[r2SCAN with HSE06 band edges] Ir on InP(110) (remark: this method failed a lab check: a barrier's change between two contacts on one III–V crystal; this method failed a lab check: a barrier's change between two nitrides or other such compounds on Si or Ge): barrier height Φ_Bn = 0.112 eV, barrier height Φ_Bp = 1.22 eV